Simulation summary

Within MACE-MPA-0 (machine-learned potential), Ba2Ge2AsP3 [C2] is found to have a transverse wave speed cT in a polycrystalline solid of 1.914 km s⁻¹ and a Debye characteristic temperature from elastic data of 212.8 K.
Within r2SCAN+SOC, a Cd-on-Au substitution (Cd_Au) in PdAuSn [I4mm, tetragonal] (1-in-9 replacement) is found to have a substitution energy of 0.1 eV.
Ti₄C₃Bi [R3̄m, rhombohedral] was studied in DFT-LDA (remark: doubtful: it includes the strain energy of another functional's geometry), where its enthalpy of formation equals -0.7 eV per atom.
BaPbSn₂O₆ [P4/mmm, tetragonal] was studied in r2SCAN meta-GGA, where its volume equals 14 Å^3/atom.
A (112̄0)-oriented surface of Ta₃AsP₂ [P6̄m2, hexagonal] (9.9 Å thick film) was studied in r2SCAN+SOC (remark: doubtful: it includes the strain energy of another functional's geometry), where its specific surface energy equals 2.5 J m-2.
The (10-10) surface of CsC8 [P6/mmm] (8.6 Å film) was studied in rSCAN, where its vacuum work function equals 3.0 eV.
Within r2SCAN meta-GGA, Se substituting for Br in K2RuBr6 [Fm-3m] (1 in 24) is found to have a maximum atom-resolved spin moment of 1.469 Bohr magnetons.
A (001)-oriented surface of HfPd₈Al₂ [Immm, orthorhombic] (12.2 Å thick film) was studied in r2SCAN+SOC, where its vacuum work function equals 4.7 eV.